Computed values

compound  case  method  remark  result
rearranged form of bare monoclinic HfO2(001)  recoil ejection of O from the surface, single trajectory, topmost O bonded to 2 Hf atoms of the slab and given 10.43 eV of kinetic energy along the outward normal, 1.06 nm² supercell, T = 0 K  r²SCAN molecular dynamics  -  force on O at 4.94 fs (positive back toward the surface) 5.80 eV/Å; force on O at 10.77 fs (positive back toward the surface) 6.15 eV/Å; force on O at 17.06 fs (positive back toward the surface) 3.10 eV/Å; force on O at 26.51 fs (positive back toward the surface) 1.82 eV/Å; force on O at 38.19 fs (positive back toward the surface) 1.11 eV/Å; force on O at 52.41 fs (positive back toward the surface) 0.55 eV/Å
bare monoclinic ZrO2(-111)  recoil ejection of O from the surface, kick along the outward normal to the O atom, which has 2 O-Zr bonds to the surface and is outermost, 1.33 nm² cell at 0 K, one trajectory after a recoil of 10.6 eV  r²SCAN molecular dynamics  -  force on O at 4.9 fs (positive back toward the surface) 5.32 eV/Å; force on O at 10.56 fs (positive back toward the surface) 5.43 eV/Å; force on O at 16.35 fs (positive back toward the surface) 3.15 eV/Å; force on O at 24.68 fs (positive back toward the surface) 1.63 eV/Å; force on O at 34.19 fs (positive back toward the surface) 1.15 eV/Å; force on O at 44.9 fs (positive back toward the surface) 0.82 eV/Å
O/W(110) at a coverage of 7.1 atoms/nm²  recoil ejection of O from the surface, single trajectory, topmost O bonded to 3 W atoms of the slab and given 7.773 eV of kinetic energy along the outward normal, 0.85 nm² supercell, T = 0 K  r²SCAN molecular dynamics  -  force on O at 5.77 fs (positive back toward the surface) 5.31 eV/Å; force on O at 12.93 fs (positive back toward the surface) 5.11 eV/Å; force on O at 23.18 fs (positive back toward the surface) 1.86 eV/Å; force on O at 34.53 fs (positive back toward the surface) 1.07 eV/Å; force on O at 51.78 fs (positive back toward the surface) 0.41 eV/Å
(100) face of MgO with no adsorbed species  recoil ejection of O from the surface, single trajectory, topmost O bonded to 5 Mg atoms of the slab and given 11.16 eV of kinetic energy along the outward normal, 1.41 nm² supercell, T = 0 K  r²SCAN molecular dynamics  -  force on O at 49.08 fs (positive back toward the surface) 0.67 eV/Å; force on O at 60.08 fs (positive back toward the surface) 0.58 eV/Å
(100) face of NiO with no adsorbed species  recoil ejection of O from the surface, single trajectory, topmost O bonded to 5 Ni atoms of the slab and given 7.579 eV of kinetic energy along the outward normal, 1.38 nm² supercell, T = 0 K  r²SCAN molecular dynamics  -  force on O at 5.72 fs (positive back toward the surface) 1.98 eV/Å; force on O at 11.86 fs (positive back toward the surface) 3.37 eV/Å; force on O at 17.73 fs (positive back toward the surface) 3.76 eV/Å; force on O at 26.56 fs (positive back toward the surface) 2.59 eV/Å; force on O at 38.09 fs (positive back toward the surface) 1.21 eV/Å; force on O at 49.83 fs (positive back toward the surface) 0.86 eV/Å
rearranged form of amorphous SiO2 with OH  recoil ejection of O from the surface, O atom 1.59 Å below the topmost atom, with 2 O-Si bonds to the surface, 12.58 eV recoil along the outward surface normal, 1.45 nm² cell, 0 K, single trajectory  r²SCAN molecular dynamics  a learned potential made the glass  force on O at 4.5 fs (positive back toward the surface) 6.50 eV/Å; force on O at 9.73 fs (positive back toward the surface) 7.38 eV/Å; force on O at 15.32 fs (positive back toward the surface) 4.39 eV/Å; force on O at 23.79 fs (positive back toward the surface) 1.74 eV/Å; force on O at 32.79 fs (positive back toward the surface) 1.17 eV/Å; force on O at 44.79 fs (positive back toward the surface) 0.49 eV/Å